Task: estimate the ωB97X-D3(BJ) result for gaseous LuMe⁺ (doublet, cation of: methyllutetium).
Answer: Lu-C distance 2.171 Å